With GGA-PBEsol, we obtain for a neutral native W interstitial (Wᵢ) in hP16-WB₃ (48-atom cell, B-rich) a formation energy E_f of 2.26 eV. With r2SCAN+D3(BJ), we obtain for neutral antisite Mg on the Pt sublattice (Mg_{Pt}) (site 1 of 3) in Mg₄Pt₅Al (P4/mmm) (40-atom cell, from the pure elements) a formation energy E_f of 1.76 eV. Calculations on a neutral native S interstitial (Sᵢ) in Al₂SSe₂ (Imm2) (45-atom cell, from the pure elements) with HSE yield a formation energy E_f of 1.04 eV. With r2SCAN+D3(BJ)-ATM, we obtain for a neutral Ga-on-Al antisite (site 1 of 2) in InGa5Al2Sb8 (P1) (32-atom cell, from the pure elements) (remark: doubtful: it includes the strain energy of another functional's geometry) a formation energy E_f of 0.07 eV. Calculations on a neutral Hf monovacancy (V_{Hf}) (next to 10 Hf and 3 Te) in Hf₃Te (P1) (32-atom cell, Hf-rich) with r²SCAN yield a formation energy E_f of 2.06 eV. With HSE, we obtain for neutral antisite C on the N sublattice (C_{N}) (site 4 of 5) in Hf₅TiCN₅ (Pm) (24-atom cell, from the pure elements) (remark: doubtful: it includes the strain energy of another functional's geometry) a formation energy E_f of 1.01 eV. With GGA-PBEsol, we obtain for a neutral Zr vacancy in a sheet of ZrI2 (36-atom cell, I-rich) a formation energy E_f of -1.94 eV. Calculations on a neutral Ge monovacancy (V_{Ge}) in Ba₄Ga₃Ge (Pmm2) (32-atom cell, from the pure elements) with r²SCAN yield a formation energy E_f of 1.94 eV.